Task: estimate the r2SCAN meta-GGA result for a tetragonal AgBiF₄(1 0 1) slab [P4/mmm] (outermost layer F, subsurface F and AgBi, from the bulk band edges).
Answer: conduction band minimum below the vacuum level 4.1 eV